PBE+D3(BJ) run on Zn2InAl3O8 (Cm), Li substituting for Zn (site 2 of 2), 1 in 4 (remark: doubtful) finished: net μ_spin per cell = 0.000 Bohr magnetons, largest local spin magnetic moment μ_spin = 0.000 Bohr magnetons
revPBE run on Ba2HfZrO6 (P4/mmm), potassium dopant on a barium site (KBa), 12.5% K substitution (remark: doubtful: the moment doesn't fit the electron count, so bands are partly filled on this k-mesh) finished: net μ_spin per cell = 0.525 Bohr magnetons, largest local spin magnetic moment μ_spin = 0.033 Bohr magnetons
PBE run on K3CO3F (R-3c), neutral missing fluorine atom (VF), 32-atom supercell finished: net μ_spin per cell = 1 Bohr magnetons, largest local spin magnetic moment μ_spin = 0.019 Bohr magnetons
PBE run on CdZn3O4 (Cm), neutral missing cadmium atom (VCd) (site 2 of 2), 32-atom supercell (remark: doubtful: the moment doesn't fit the electron count, so bands are partly filled on this k-mesh) finished: net μ_spin per cell = 1.752 Bohr magnetons, largest local spin magnetic moment μ_spin = 0.341 Bohr magnetons
PBE run on Sn3S2Se4 (P3m1), Sb substituting for Sn (site 3 of 3), 1 in 12 (remark: doubtful) finished: net μ_spin per cell = 0.441 Bohr magnetons, largest local spin magnetic moment μ_spin = 0.049 Bohr magnetons
PBEsol run on potassium chloride (KCl), tellurium dopant on a chlorine site (TeCl), site fraction 1/16 finished: net μ_spin per cell = 1 Bohr magnetons
r2SCAN+D4 run on MgO (Fm-3m), N substituting for O, 1 in 16 finished: net μ_spin per cell = 1 Bohr magnetons, largest local spin magnetic moment μ_spin = 0.576 Bohr magnetons
PBE run on ilmenite-type LiTaO3 (R-3), W substituting for Ta, 12.5% W finished: net μ_spin per cell = 0.998 Bohr magnetons, largest local spin magnetic moment μ_spin = 0.640 Bohr magnetons
PBE run on Be2Al3GaO8 (Pm), neutral missing aluminum atom (VAl) (site 1 of 3), 42-atom supercell finished: net μ_spin per cell = 3 Bohr magnetons, largest local spin magnetic moment μ_spin = 0.780 Bohr magnetons
r2SCAN+rVV10 run on Ga2SeS (R3m), cadmium dopant on a gallium site (CdGa) (next to 1 Ga and 3 S), 25% Cd substitution (remark: doubtful) finished: net μ_spin per cell = 0.267 Bohr magnetons, largest local spin magnetic moment μ_spin = 0.091 Bohr magnetons
PW91 run on Rb3Cl2Br (P-6m2), selenium dopant on a bromine site (SeBr), site fraction 1/4 finished: net μ_spin per cell = 1 Bohr magnetons, largest local spin magnetic moment μ_spin = 0.351 Bohr magnetons
AM05 run on strontium hydride bromide (SrHBr) (P4/nmm), neutral missing bromine atom (VBr), 24-atom supercell finished: net μ_spin per cell = 1 Bohr magnetons, largest local spin magnetic moment μ_spin = 0.159 Bohr magnetons